First-principles data

* EtOH adsorbed on hydroxylated α-Al2O3(0001), with 5.1 terminal OH and 5.1 bridging OH per nm², undissociated, 0.73 molecules/nm²: r²SCAN+rVV10 (remark: a bond of the surface opens) shortest bond from adsorbate O to surface Al 1.99 Å, shortest hydrogen bond (O-H···O, from the adsorbate's H to the acceptor) 1.91 Å, largest change in O-H bond length on adsorption 0.028 Å, largest change in C-O bond length on adsorption 0.025 Å
* dmap adsorbed on Al/Ni-terminated NiAl(110) precovered with 5.3 Al(CH3) per nm², 0.94 nm² cell, dmap: 1-dimethylamino-2-propoxide: rev-vdW-DF2 (remark: an adsorbed state may be short-lived) shortest bond from adsorbate O to surface Al 1.94 Å, shortest bond from adsorbate O to surface Ni 2.19 Å, longest C-C bond length within the adsorbate 1.53 Å, C-O bond length within the adsorbate 1.47 Å, C-N bond length within the adsorbate 1.46 Å